Formula & Symmetry & System & Method & Remark & Result \\
\hline
Mg and Hf co-doped wurtzite AlN (8.33% and 8.33% of cation sites, respectively) & - & (0001) thin film under 0% biaxial strain, one quasirandom Al$_{40}$Mg$_4$Hf$_4$N$_{48}$ supercell & r2SCAN+rVV10 & - & volumetric mass density 4.073 g/cm³; effective polar-mode frequency perpendicular to the c-axis 644 1/cm; effective frequency of polar phonons polarised along c 551 1/cm \\
bare, unpassivated (110) NiAl & - & Cl atom (bonded to Ta) of intact adsorbed TaCl5, surface concentration Γ = 1.08 nm⁻² & r2SCAN+rVV10 & - & internuclear distance of the chlorine-tantalum bond 2.37 Å; height h above the top non-H atom of the adsorbate-free slab 4.7 Å \\
periodic (001) heterostructure of alternating SrTiO$_3$ and CaZrO$_3$ perovskite layers & - & 1 and 1 cation planes in turn, stress-free, space group Pc, pseudocubic axes a ≤ b, single domain at 0 K and fixed strain & DFT-LDA & the same calculation in r2SCAN+rVV10 missed its lab check; the cell is polar, so this may be a frozen ferroelectric's response; omits the quantum motion that keeps real SrTiO3 non-polar & lowest principal static k-value 34.4; intermediate principal static relative permittivity 55.9; largest principal zero-frequency dielectric constant 91.0 \\
amorphous In-Ga-Zn-O (In:Ga:Zn = 3:1:2) & - & In atom (neighbours O at 2.05, 2.06, 2.10 and 2.15 Å; nearest metal Zn at 3.22 Å; 5.03 Å from the defect) at an O vacancy (charge +1; the missing O was bonded to 2 In and 1 Ga; nearest metals In at 1.9 Å, In at 2.1 Å, Ga at 2.3 Å, In at 3.3 Å and In at 3.7 Å) & LAK on r2SCAN geometries & not checked against measurements; a learned potential made the glass; it may ionize in a larger cell; the isotropic part lacks core polarization; this form is never the stable one in HSE06 & ¹¹⁵In isotropic hyperfine coupling constant 56.9 MHz; principal value of A(¹¹⁵In) with the smallest magnitude 55.8 MHz; principal value of A(¹¹⁵In) with the second-largest magnitude 56.1 MHz; ¹¹⁵In A-tensor principal value (largest by absolute value) 58.7 MHz \\
amorphous In-Zn oxide (In:Zn = 1:1) & - & O atom (bonded to 3 In and 1 Zn at 2.10 to 2.28 Å) (the lower in coupling of 2 such), defect-free, quenched sample 1 & LAK on r2SCAN geometries & such values missed their lab check; a learned potential made the glass; the sign means little, as η is near 1 & ¹⁷O quadrupolar coupling constant C_Q -2.02 MHz \\
Be and Sn co-doped wurtzite GaN (16.7% and 16.7% of cation sites, respectively) & - & no applied stress, one SQS realization with cell contents Ga$_{32}$Be$_8$Sn$_8$N$_{48}$, uniformly poled (one domain) & r2SCAN+rVV10 & not checked against measurements & piezoelectric tensor component e$_{33}$ 0.88 C/m²; piezoelectric tensor component e$_{31}$ -0.44 C/m²; piezoelectric tensor component e$_{15}$ -0.28 C/m²; thin-film piezoelectric stress constant e31,f (clamped) -0.68 C/m² \\
InGaZnO$_4$ in a low-density amorphous state at 4.75 g/cm³ & - & Zn atom (bonded to 4 O; 3.41 Å from the defect) at an O vacancy (charge 0; the missing O was bonded to 2 In and 1 Ga; nearest metals Ga at 1.9 Å, In at 1.9 Å, In at 2.4 Å, Zn at 3.3 Å and Zn at 3.4 Å) & LAK on r2SCAN geometries & such values missed their lab check; a learned potential made the glass; the structure isn't a minimum in HSE06 & C_Q(⁶⁷Zn) 20.4 MHz \\
scandium trialuminide & Pm$\bar{3}$m & Al–vacancy pair on the Sc sublattice & RPBE & not checked against measurements & E$_b$ (isolated defects minus complex) for Sc vacancy and Al on Sc's site -0.01 eV \\
Cd-substituted wurtzite ZnO (16.7% cation-site substitution) & - & stress-free, single Zn$_{40}$Cd$_8$O$_{48}$ special quasirandom structure, lowest-barrier path found without constraints for polarization reversal in 48 formula units & DFT (PBEsol) & not checked against measurements & polarization reversal barrier 53.0 meV per formula unit \\
pair of neutral K and Ta atoms in vacuum & - & lowest unrestricted SCF solution located & scalar-relativistic r2SCAN & - & ⟨S²⟩ at 0.7 Å 2.00; ⟨S²⟩ at 0.8 Å 2.01; ⟨S²⟩ at 0.9 Å 2.02; ⟨S²⟩ at 1 Å 0.00; ⟨S²⟩ at 1.1 Å 0.00; ⟨S²⟩ at 1.2 Å 6.01 \\
elementary step (CH3)2NNH2* + * → CH3N(CH2)NH2* + H* on Cu(111) & - & - & RPBE//rev-vdW-DF2 & - & E$_a$,app (from the gas-phase reactant) 1.37 eV \\
amorphous Si$_3$N$_4$ with 4.3 NH$_2$ and 4.3 NH per 100 Å² of surface & - & (2,4-dimethylpentadienyl)(ethylcyclopentadienyl)ruthenium adsorbed on a full inhibitor layer of acetic acid (bound by AcOH + NH2* → C2H3O2* + NH3; 4.3 per nm²), less one molecule per cell,, lateral cell area: 1.16 nm² & ωB97M-V//r2SCAN+rVV10 & not checked against measurements; one patch of a glass that a learned potential made; the slab has a lower form & ΔE$_{ads}$ for the molecularly adsorbed state (negative = stable) -1.16 eV \\
gas-phase electron-impact dissociative ionization RuH$_2$(CO)$_3$ + e⁻ → H⁺ + RuH(CO)$_3$ + 2e⁻ & - & - & r2SCAN-D4//ωB97X-D3(BJ) & not checked against measurements & 0 K thermochemical threshold energy 16.52 eV \\
hydrogenated amorphous silicon carbide (a-SiC:H, 42 at.% H, Si$_{40}$C$_{44}$H$_{60}$ cell) & - & reaction Si-Si + NH3 → Si-NH2 + H-Si of one molecule with one Si-Si bond, one representative reaction site, Si(a)–Si(b) = 2.33 Å, attacked Si(a) bonded to 1 H, 1 C, 2 Si, leaving Si(b) bonded to 3 C, 1 Si, ∠Si(a)–Si(b)–X = 99°, 103°, 114° & transition-state theory on r2SCAN+rVV10 & not checked against measurements; the glass is a bond-switching model; other bonds change too; may be several orders of magnitude too high; no tunnelling or back reaction & log₁₀ k (k in s⁻¹, from the reactant complex, 25 °C) -15.3; reaction rate per bond at 25 °C in equilibrium with a gas reservoir at 1 bar (log10 of the value in s⁻¹) -40.7 \\
amorphous In-Ga-Zn-O (In:Ga:Zn = 5:1:3) & - & O atom (bonded to 1 In, 1 Ga and 2 Zn; 2.52 Å from the defect) at an O vacancy holding two H (charge +2; as one H on metal and a hydroxyl; the missing O was bonded to 3 In and 1 Ga; nearest metals Ga at 1.8 Å, In at 2.3 Å, In at 2.3 Å, In at 2.3 Å and In at 3.5 Å) & LAK on r2SCAN geometries & such values missed their lab check; a learned potential made the glass & ¹⁷O quadrupolar coupling constant C_Q 2.86 MHz \\
silicon & - & Os interstitial defect, charge -1, spin 1/2, about D2d symmetry, nucleus: Si with 4 Si at 2.35 to 2.36 Å, 4.49 Å from the atom with the most spin, mean of 8 alike & PBEsol on HSE06 geometries & - & integrated spin magnetization in the atom's Voronoi volume 0.010 electrons \\
uncovered (0001) face of ruthenium & - & C atom (bonded to 3 H and N; one of 6 alike) of intact adsorbed SiH(NMe2)3, surface concentration Γ = 0.99 nm⁻² & RPBE ΔSCF on r2SCAN+rVV10 geometries & not checked against measurements; at best metastable, as a reacted form is lower & C 1s core-level shift relative to C bonded to 3 H and N in gas-phase SiH(NMe2)3, with the work function of the adsorbate-free surface added -0.38 eV \\
amorphous In-Ga-Zn oxide (In:Ga:Zn = 10:1:1) & - & O atom (bonded to 4 In; 3.37 Å from the defect) at an O vacancy holding one H (charge -1; as H on metal; the missing O was bonded to 4 In; nearest metals In at 2.2 Å, In at 2.4 Å, In at 2.5 Å, In at 2.6 Å and In at 2.6 Å) & r2SCAN meta-GGA & not checked against measurements; a learned potential made the glass; it may ionize in a larger cell; metals trap two of the electrons, and in HSE06 such forms are almost never as stable as charge +1; without the cell's charged background, about 0.2 eV higher per unit of positive charge; with the core hole its sign may differ & initial-state O 1s binding energy relative to the average for oxygen in the defect-free film 0.10 eV; ΔE$_B$(O 1s, initial state) with respect to the same site in the defect-free cell 0.06 eV \\
reaction 6 Al(CH3CH(CH2)CH3)3(g) + Ti(N(CH3)2)2Cl2(g) → TiAl2(s) + 2 Al(CH3CH(CH2)CH3)2(N(CH3)2)(g) + 2 Al(CH3CH(CH2)CH3)2Cl(g) + 5 CH3CH(CH3)CH3(g) + 5 CH3C(CH2)CH3(g) & - & - & ωB97M(2) with measured sublimation enthalpies and rev-vdW-DF2's formation energy of the solid & the same calculation in ωB97M-V missed its lab check & ΔH(298 K) of reaction -0.93 eV \\
clean (110) facet of W & - & reaction [C4H9N]H* + Hf(NMe2)4 → [C4H9N]Hf(NMe2)3* + HNMe2 (Hf(NMe2)4 = tetrakis(dimethylamido)hafnium) at a full inhibitor layer of butylamine (bound by BuNH2 → C4H10N* + ½ H2; 6.1 per nm²), less one molecule per cell,, lateral cell area: 1.48 nm² & rev-vdW-DF2//r2SCAN+rVV10 & not checked against measurements; from a constrained structure, not a true saddle & E$_{TS}$ relative to the separated reactants 6.94 eV; barrier height measured from the adsorbed state 7.46 eV \\
adsorbed Ta(HBr)(NH)Br on ε-TaN(10$\bar{1}$1) (N termination) & - & - & rev-vdW-DF2 & this method missed its lab check & formation energy relative to Ta(s), HBr(g), NH$_3$(g) and H$_2$(g) -3.78 eV \\
scandium ruthenium carbide (ScRu$_3$C) & Pm$\bar{3}$m & - & r2SCAN meta-GGA & not checked against measurements & fraction of the Fermi surface area on open sheets 51 %; closed hole pocket share of the Fermi surface area 39 %; fraction of the total Fermi surface area in closed electron pockets 10 % \\
H atom transfer from adsorbed SiHN(CH$_3$)$_2$ to the Si-terminated Mo$_5$Si$_3$(110) surface, leaving SiN(CH$_3$)$_2$* & - & - & harmonic transition-state theory on rev-vdW-DF2 & this method missed its lab check on barriers & 200 °C forward rate constant, log10(k/s⁻¹) 8.3; 300 °C forward rate constant, log10(k/s⁻¹) 9.2; 400 °C forward rate constant, log10(k/s⁻¹) 9.8; log₁₀(k_−1/s⁻¹), reverse step, per site with θ = 1 for each reacting adsorbate, T = 300 °C 5.8 \\
interstitial H in the Ir(111) subsurface & - & adsorbate density 10.3 H nm⁻² (6/cell), lowest-energy subsurface position of the weakest-bound atom for depths down to 2.15 Å, remaining adsorbates on the surface & RPBE on rescaled rev-vdW-DF2 geometries & the same calculation in rev-vdW-DF2 missed its lab check on pure metals; metastable, as a structure with another adatom moved lies lower & energy relative to the H adatom 1.35 eV \\
gas-phase ion-pair formation e⁻ + SiCl2(SMe2) → SiCl2⁻ + Me2S⁺ + e⁻ & - & - & PBE0-D3(BJ)//ωB97X-D3(BJ) & not checked against measurements & 0 K thermochemical threshold energy 8.02 eV \\
FSG dielectric (SiOF) with [F] = 7 at.% (Si$_{36}$F$_8$O$_{68}$) & - & one Ne atom, guest stationary in the most stable position of one cell, its centre 3.12 Å from the nearest atom of the empty glass, nearest guest–host pair Ne–F at 3.14 Å & r2SCAN+rVV10 & the glass is a bond-switching model & highest harmonic vibrational wavenumber of the guest in the rigid glass 60 1/cm; 2nd largest harmonic wavenumber of the guest species with the host immobilized 50 1/cm; 3rd highest harmonic frequency of the guest (host atoms fixed) 30 1/cm \\
OH⁻-induced splitting of Ge(OH)$_3$-SiH$_3$ (SiGe model cluster) at its Ge–Si bond under aqueous conditions & - & 1 M etchant, 3 more waters treated explicitly, associative channel & PBE0-D3(BJ)/SMD//B3LYP-D4 & this method missed its lab check; ωB97M-V's barriers for Ge and SiGe are far above those from measured etch rates & overall free-energy barrier ΔG‡ (25 °C, largest climb from the reactants or any earlier minimum) 78.0 kJ mol⁻¹; log10 of the Eyring rate constant per bond (s⁻¹) at 25 °C and 1 M etchant -0.9 \\
monoclinic HfO2 & P21/c & interstitial Co, net spin 2 μB at charge +1 and 1 μB at charge 0, in a metastable form at charge 0 & HSE06 hybrid DFT & the host also self-traps holes; such values missed their lab check & emission linewidth at 0 K for hole capture by the 0 charge state 0.44 eV \\
carbon & Fd$\bar{3}$m & substitutional Ni impurity, total magnetic moment 0 μB for q = +2 and 1 μB for q = +1 & HISS & - & mass-weighted lattice relaxation ΔQ between the +2 and +1 charge states 1.10 amu^½ Å; largest atomic displacement between the +2 and +1 charge states 0.12 Å \\
Mg/Ta co-doped zinc-blende AlN (16.7% Mg and 8.33% Ta, as fractions of cation sites) & - & unstressed, disorder represented by a single Al$_{36}$Mg$_8$Ta$_4$N$_{48}$ quasirandom cell & HSE06 on r2SCAN+rVV10 geometries & this method missed its lab check & calculated electronic band gap (counting any defect levels) 1.75 eV \\
bare, unpassivated (110) RuAl & - & surface Al atom (bonded to 6 Ru and 2 Al, and to F of the adsorbate; level with the adsorbate-free surface's top heavy atom; one of 2 alike) beside reacted MoF6 (split into F5Mo (on Al and Ru) and F (on Al and Ru)), surface concentration Γ = 1.00 nm⁻² & PBEsol ΔSCF on r2SCAN+rVV10 geometries & its lab check passed, but had no case like this; its calibration, in a metal, may not carry over; other products may be lower & Al 2p3/2 core-electron binding energy (CEBE) from E$_F$ on a scale anchored to one measured line 72.40 eV \\
(0001)-oriented wurtzite GaN between short-circuited (110)-oriented WSi$_2$ electrodes & - & 8 cation planes thick, tetragonal WSi2 strained to fit the film, abrupt single-domain model, at the interface that the polarization points away from & r2SCAN+rVV10 & not checked against measurements; the electrode is strained by up to 6.1%; an electrode reconstructed & number of contacts per unit area between film Ga and electrode W atoms 6.3 per nm²; closest Ga(film)···W(electrode) contact 3.10 Å; mean contact distance between the film's gallium and the electrode's tungsten atoms 3.25 Å \\